DFT results

Ga$_4$NP$_3$ (P3m1), uniaxial strain ∥ [1$\bar{1}$00]: +2% by PBEsol -> atomic volume 18 Å^3/atom
WTiHf$_4$ (Amm2) by r2SCAN -> atomic volume 20 Å^3/atom